First-principles data

We ran r2SCAN meta-GGA on ZnSiPBi (#24) (remark: doubtful: the gap is so narrow that the bands may be inverted) and found that its mean electron effective mass is 0.05 m_e.